{"formula": "a Ga vacancy near the interface of Al2SiO5 on GaN(0001)", "case": "1.5 Å into the GaN from interface 2, the N face, (000-1), of GaN against Al2SiO5, at a site bonded to 4 N", "xc": "DFT-r2SCAN", "remark": "one site in one model; one charge is only metastable; the defect moves or rebonds away from this site; includes a wider rearrangement of the stack; not converged with the cell's size; the same calculation in HSE06 missed its lab check", "defect transition level (+4/+3) above E_V of GaN [eV]": -0.03}
{"formula": "interstitial H near the SiO2/GaN(1-100) interface", "case": "z = 2.9 Å into a-SiO2 (z = 0 at interface 2), nearest bonded atoms 1 O at q = +1 and 2 Ga at q = -1", "xc": "HISS", "remark": "one site in one model; a metastable level in HSE06; its depth differs with its charge; the same calculation in HSE06 missed its lab check", "defect transition level (0/-1) above E_V of GaN [eV]": 2.93}
{"formula": "near-interfacial oxygen vacancy in the Al2O3/GaN(0001) system", "case": "a-Al2O3/GaN(000-1) N-face, interface 2, 1.1 Å into the a-Al2O3", "xc": "HISS", "remark": "one site in one model; a nearby site is lower; a lower state of another sort isn't counted; a lower structure may be missing; the same calculation in HSE06 missed its lab check", "defect transition level (+2/+1) above E_V of GaN [eV]": 1.68}
{"formula": "an N dangling bond (backed by three Ga) with added F near the interface of Si3N4 on the polar faces of GaN", "case": "1.0 Å into the GaN from interface 2, the N face, (000-1), of GaN against Si3N4", "xc": "DFT-r2SCAN", "remark": "one site in one model; a lower structure may be missing; the passivant doesn't stay bonded at the defect; the defect moves or rebonds away from this site; its depth differs with its charge; the same calculation in HSE06 missed its lab check", "defect transition level (-1/-2) above E_V of GaN [eV]": 1.09}
{"formula": "an O vacancy near the interface of HfO2 on GaN(0001)", "case": "3.0 Å into the amorphous HfO2 from interface 1, the Ga face, (0001), of GaN against HfO2, at a site bonded to 3 Hf", "xc": "TASK", "remark": "one site in one model; one charge is only metastable; the glass itself may hold the carrier; includes a wider rearrangement of the stack; the defect moves or rebonds away from this site; a lower structure may be missing; the same calculation in HSE06 missed its lab check", "defect transition level (+2/+1) above E_V of GaN [eV]": 3.71}